With HSE, we obtain for a substitutional Ga impurity at the Sn site in Al4 La2 Pt3 Sn1 in P-4m2, #115 (1 out of 4) a density of states within about 0.4 eV of the Fermi level of 0.491 states/eV per atom.
Calculations on Cu3 Mg4 Rh1 in P4/mmm, #123 with GGA-PBEsol yield a density of states within about 0.4 eV of the Fermi level of 0.395 states/eV per atom.
With HISS, we obtain for As1 Nb4 P7 Ta4 in Cm, #8 a density of states within about 0.4 eV of the Fermi level of 0.110 states/eV per atom.
With r²SCAN, we obtain for La5 Pb3 S1 in P6_3/mcm, #193 a density of states within about 0.4 eV of the Fermi level of 0.619 states/eV per atom.
With DFT-LDA, we obtain for a neutral Pt monovacancy in Ba1 Ga3 Pt1 in I4mm, #107 (cell size N_atoms = 25) a density of states within about 0.4 eV of the Fermi level of 0.484 states/eV per atom.
With GGA-PBEsol, we obtain for Ag1 Cu8 Se6 in R-3, #148 a density of states within about 0.4 eV of the Fermi level of 0.494 states/eV per atom.
Calculations on a neutral P-on-Au antisite in Au1 P1 Sr1 in I-4m2, #119 (cell size N_atoms = 30) with GGA-PBEsol yield a density of states within about 0.4 eV of the Fermi level of 0.283 states/eV per atom.
Calculations on ordered TaW0.75Mo0.25 in Pmmm, #47 with r²SCAN+SOC yield a density of states within about 0.4 eV of the Fermi level of 0.773 states/eV per atom.
With HSE, we obtain for a substitutional Sb impurity at the Pb site in Nb1 O6 Pb2 Ti1 in P4/mmm, #123 (1 out of 8) a density of states within about 0.4 eV of the Fermi level of 0.285 states/eV per atom.
Calculations on a substitutional Zn impurity at the Fe site (11-fold site) in Fe6 Mg1 P4 in P-6m2, #187 (dopant: Zn, 8.33%) with HISS (remark: doubtful: the cell isn't fully relaxed) yield a density of states within about 0.4 eV of the Fermi level of 0.230 states/eV per atom, a spin polarisation near the Fermi level of 8.94 %, a net spin moment of the cell of 35.8 μB and a largest spin moment on one atom of 3.400 μB.
Calculations on Eu1 Hg1 S4 Sn1 in Ama2, #40 with HSE yield a density of states within about 0.4 eV of the Fermi level of 0.002 states/eV per atom and a largest spin moment on one atom of 6.959 μB.
Calculations on a substitutional P impurity at the N site (site 1 of 3) in C2 N5 Zr7 in P-1, #2 (1 out of 10) with r²SCAN+D3(BJ) yield a density of states within about 0.4 eV of the Fermi level of 0.295 states/eV per atom.
Calculations on a substitutional Hf impurity at the Nb site in Nb2 P1 Zr1 in Cmcm, #63 (1 out of 12) with HSE yield a density of states within about 0.4 eV of the Fermi level of 0.383 states/eV per atom.
Calculations on Sb substituting for S (site 1 of 2) in 4Hb-TaS2 in P63/mmc (1 in 24) with r²SCAN+D3(BJ) yield a density of states within about 0.4 eV of the Fermi level of 0.499 states/eV per atom.
Calculations on a neutral Pd-on-Rh antisite in In2 Pd1 Rh1 in P4/mmm, #123 (cell size N_atoms = 32) with GGA-PBEsol yield a density of states within about 0.4 eV of the Fermi level of 0.451 states/eV per atom.
Calculations on Zr2Ta2WC5 in C2/m with HSEsol+SOC yield a density of states within about 0.4 eV of the Fermi level of 0.216 states/eV per atom.